Simulation summary

(100)-oriented La3Si2C2 surface (I4/mmm), 7.6 Å slab / r2SCAN meta-GGA / DOS near EF (about ±0.2 eV): 0.725 states/eV per atom
(10-10)-oriented ZrTa2 surface (P6_3/mmc), 9.6 Å slab / HSE06 hybrid DFT / DOS near EF (about ±0.2 eV): 0.933 states/eV per atom
BaIrRhB2 (I-4m2) / HSE12s / DOS near EF (about ±0.2 eV): 0.168 states/eV per atom
(010)-oriented Mg2Y3Au3Zn surface (Amm2), 13.0 Å slab / HSE06 hybrid DFT / DOS near EF (about ±0.2 eV): 0.666 states/eV per atom
YPt2GaSi (P4/nmm), (100) surface, 4.1 Å film / DFT (PBEsol) / DOS near EF (about ±0.2 eV): 0.540 states/eV per atom
Rh4Co (I4/m) / HSE06 hybrid DFT / DOS near EF (about ±0.2 eV): 0.672 states/eV per atom / spin polarisation near the Fermi level: 13.11 % / largest on-site spin moment: 2.521 μB
PdAu2Cu2Zn2 (C2/m) / vdW-DF3-opt2 / DOS near EF (about ±0.2 eV): 0.295 states/eV per atom
(100)-oriented eta-AuSn4 surface (Ccce), 9.8 Å slab / r2SCAN meta-GGA (remark: doubtful: the k-mesh, or the interpolation on it, may be too coarse) / DOS near EF (about ±0.2 eV): 0.432 states/eV per atom
(10-11)-oriented RuPt surface (R-3m), 7.0 Å slab / DFT (PBEsol) / DOS near EF (about ±0.2 eV): 1.205 states/eV per atom
RuCuAl4 (P4/nbm), (101) surface, 11.7 Å film / HSE06 hybrid DFT / DOS near EF (about ±0.2 eV): 0.327 states/eV per atom
(010)-oriented Ag5Al surface (Cmmm), 18.1 Å slab / r²SCAN+D4 (remark: doubtful) / DOS near EF (about ±0.2 eV): 0.305 states/eV per atom
SrMgZn, (001) thin film, ca. 8 Å thick, in the ordered crystal's own setting / HSE06 hybrid DFT / DOS near EF (about ±0.2 eV): 0.679 states/eV per atom